With SCAN+rVV10, we obtain for orthorhombic Ca₂CdPBi [Cmc2₁] an onset of strong absorption (10 per μm) of 1.871 eV, a reflectance at 589 nm of 40.56 %, a refractive index at 589 nm of 4.384, an extinction coefficient at 589 nm of 0.718, a refractive index at 193 nm of 1.098 and an extinction coefficient at 193 nm of 1.829.
As measured, KCdF3 (Pnma) has a refractive index of 1.46 (at 589 nm). With evGW0@r2SCAN, we obtain for cubic potassium cadmium fluoride [Pm3̄m] an onset of strong absorption (10 per μm) of 8.924 eV, a reflectance at 589 nm of 2.597 %, a refractive index at 589 nm of 1.384, an extinction coefficient at 589 nm of 0.000, a refractive index at 193 nm of 1.456 and an extinction coefficient at 193 nm of 0.000.
With DFT (r2SCAN), we obtain for monoclinic Ag₄C₄N₄Te₃S [Pm] an onset of strong absorption (10 per μm) of 3.089 eV, a reflectance at 589 nm of 17.47 %, a refractive index at 589 nm of 2.434, a refractive index at 193 nm of 1.749 and an extinction coefficient at 193 nm of 0.961.
With DD-RSH-CAM, we obtain for SrHfPb2O6 [F-43m] (on the lattice of CaHfPb2O6) an onset of strong absorption (10 per μm) of 5.978 eV, a reflectance at 589 nm of 12.54 %, a refractive index at 589 nm of 2.096, an extinction coefficient at 589 nm of 0.000, a refractive index at 193 nm of 3.420 and an extinction coefficient at 193 nm of 0.986.
Calculations on orthorhombic Pb₄SSe₂Te [F222] with hybrid DFT (HSE06) yield an onset of strong absorption (10 per μm) of 1.808 eV, a reflectance at 589 nm of 51.97 %, a refractive index at 589 nm of 5.827, a refractive index at 193 nm of 0.802 and an extinction coefficient at 193 nm of 1.424.
Calculations on tetragonal Rb₂TeO₂F₄ [I4/m] with DD-r2SCANH yield an onset of strong absorption (10 per μm) of 9.624 eV, a reflectance at 589 nm of 2.821 %, a refractive index at 589 nm of 1.404, an extinction coefficient at 589 nm of 0.000, a refractive index at 193 nm of 1.459 and an extinction coefficient at 193 nm of 0.000.
With hybrid DFT (HSE06), we obtain for orthorhombic Cd₃GeS₃Te [Amm2] an onset of strong absorption (10 per μm) of 2.610 eV, a reflectance at 589 nm of 27.02 %, a refractive index at 589 nm of 3.164, an extinction coefficient at 589 nm of 0.057, a refractive index at 193 nm of 1.872 and an extinction coefficient at 193 nm of 1.731.
With DD-RSH-CAM, we obtain for BaSb2Nb2O9 [I4/mmm] an onset of strong absorption (10 per μm) of 4.848 eV, a reflectance at 589 nm of 16.54 %, a refractive index at 589 nm of 2.371, an extinction coefficient at 589 nm of 0.000, a refractive index at 193 nm of 3.075 and an extinction coefficient at 193 nm of 1.431.
Calculations on orthorhombic Cs₄Ge₂Cl₄IBr₃ [Amm2] with rSCAN (remark: doubtful: the k-mesh, or the interpolation on it, may be too coarse) yield an onset of strong absorption (10 per μm) of 2.137 eV, a reflectance at 589 nm of 20.62 %, a refractive index at 589 nm of 2.601 and an extinction coefficient at 589 nm of 0.373.
Experiment gives PbTiO3 (tetragonal, P4mm) a refractive index of 2.75 (at 589 nm). With hybrid DFT (HSE06), we obtain for rhombohedral PTO (PbTiO₃) [R3c] an onset of strong absorption (10 per μm) of 4.210 eV, a reflectance at 589 nm of 20.46 %, a refractive index at 589 nm of 2.652, an extinction coefficient at 589 nm of 0.000, a refractive index at 193 nm of 2.374 and an extinction coefficient at 193 nm of 1.722.
With hybrid DFT (HSE06), we obtain for rhombohedral Mg₂LaTaO₆ [R3̄] an onset of strong absorption (10 per μm) of 6.016 eV, a reflectance at 589 nm of 10.51 %, a refractive index at 589 nm of 1.960, an extinction coefficient at 589 nm of 0.000, a refractive index at 193 nm of 2.873 and an extinction coefficient at 193 nm of 1.050.
Calculations on orthorhombic phosphorus trifluoride (PF₃) [Ama2] with rev-vdW-DF2 yield an onset of strong absorption (10 per μm) of 5.887 eV, a reflectance at 589 nm of 4.156 %, a refractive index at 589 nm of 1.512, an extinction coefficient at 589 nm of 0.000, a refractive index at 193 nm of 1.750 and an extinction coefficient at 193 nm of 1.004.
Calculations on triclinic MgSb₄O₈ [P1̄] (in the unit cell of MgBi₄O₈) with DFT (r2SCAN) yield an onset of strong absorption (10 per μm) of 2.579 eV, a reflectance at 589 nm of 22.81 %, a refractive index at 589 nm of 2.826, an extinction coefficient at 589 nm of 0.082, a refractive index at 193 nm of 1.782 and an extinction coefficient at 193 nm of 1.415.
Calculations on orthorhombic SrCa₂TeN₄ [Pmn2₁] with hybrid DFT (HSE06) yield an onset of strong absorption (10 per μm) of 4.298 eV, a reflectance at 589 nm of 13.08 %, an extinction coefficient at 589 nm of 0.000, a refractive index at 193 nm of 2.371 and an extinction coefficient at 193 nm of 1.192.
With hybrid DFT (HSE06), we obtain for monoclinic LiP₃O₈ [C2/m] (remark: doubtful: it relaxed to a cell whose proportions differ from the given one's by over 8%) an onset of strong absorption (10 per μm) of 8.895 eV, a reflectance at 589 nm of 4.293 %, a refractive index at 589 nm of 1.523, an extinction coefficient at 589 nm of 0.000, a refractive index at 193 nm of 1.628 and an extinction coefficient at 193 nm of 0.000.
Experimentally, unstrained Si3N4 (amorphous) has a refractive index of 2.02 (at 633 nm). With hybrid DFT (HSE06), we obtain for spinel silicon nitride (+3% equibiaxial strain in (111), other strain components zero) an onset of strong absorption (10 per μm) of 6.834 eV, a reflectance at 589 nm of 13.63 %, a refractive index at 589 nm of 2.170, an extinction coefficient at 589 nm of 0.000, a refractive index at 193 nm of 2.622 and an extinction coefficient at 193 nm of 0.077.
Calculations on orthorhombic Y₃GaO₆ [Cmc2₁] (under 2.5 GPa pressure) with DFT (PBEsol) yield an onset of strong absorption (10 per μm) of 4.780 eV, a reflectance at 589 nm of 13.09 %, a refractive index at 589 nm of 2.134, an extinction coefficient at 589 nm of 0.000, a refractive index at 193 nm of 2.615 and an extinction coefficient at 193 nm of 0.735.
With DFT (r2SCAN), we obtain for monoclinic YLuH₂O₂S₂ [Pm] (+2.4% equibiaxial strain in (001), other strain components zero) an onset of strong absorption (10 per μm) of 4.011 eV, a reflectance at 589 nm of 15.20 %, a refractive index at 589 nm of 2.278, an extinction coefficient at 589 nm of 0.000, a refractive index at 193 nm of 2.168 and an extinction coefficient at 193 nm of 1.327.
Calculations on SrCaAs4O8 [Cm] with SCAN+rVV10 yield an onset of strong absorption (10 per μm) of 4.044 eV, a reflectance at 589 nm of 12.15 %, a refractive index at 589 nm of 2.070, an extinction coefficient at 589 nm of 0.000, a refractive index at 193 nm of 2.131 and an extinction coefficient at 193 nm of 1.027.
Calculations on triclinic ZnIn₂S₂TeSe [P1] with DFT (PBEsol) yield an onset of strong absorption (10 per μm) of 2.119 eV, a reflectance at 589 nm of 31.46 %, a refractive index at 589 nm of 3.491, an extinction coefficient at 589 nm of 0.452, a refractive index at 193 nm of 1.766 and an extinction coefficient at 193 nm of 2.111.
Calculations on Cd3PbS3Se [Amm2] with TASK yield an onset of strong absorption (10 per μm) of 3.327 eV, a reflectance at 589 nm of 16.40 %, a refractive index at 589 nm of 2.361, an extinction coefficient at 589 nm of 0.000, a refractive index at 193 nm of 2.422 and an extinction coefficient at 193 nm of 1.727.
With DFT (PBEsol), we obtain for monoclinic CdI₃ [C2] (+1.6% (100) biaxial strain) an onset of strong absorption (10 per μm) of 2.172 eV, a reflectance at 589 nm of 29.81 %, a refractive index at 589 nm of 3.381, an extinction coefficient at 589 nm of 0.269, a refractive index at 193 nm of 2.157 and an extinction coefficient at 193 nm of 1.193.
With hybrid DFT (HSE06), we obtain for AuTlI4 [C2/m] (at 0.5 GPa) an onset of strong absorption (10 per μm) of 1.824 eV, a reflectance at 589 nm of 29.13 %, a refractive index at 589 nm of 2.813, an extinction coefficient at 589 nm of 1.157, a refractive index at 193 nm of 1.569 and an extinction coefficient at 193 nm of 1.592.
In the lab, unstrained ZnTe (zincblende, F-43m) shows a refractive index of 2.8 (at 1030 nm). With r2SCAN+D3(BJ), we obtain for tetragonal zinc telluride (ZnTe) [P4₂/mnm] (+4.5% shear deformation between [110] and [001]) an onset of strong absorption (10 per μm) of 2.966 eV, a reflectance at 589 nm of 27.22 %, a refractive index at 589 nm of 3.179, an extinction coefficient at 589 nm of 0.080, a refractive index at 193 nm of 1.621 and an extinction coefficient at 193 nm of 2.516.